Calculated properties

Crystal & Symmetry & Method & Longest Sb–X distance (X = first-shell neighbor) [Å] \\
\hline
Cr4SbP7 & P1 & r2SCAN & 2.684 \\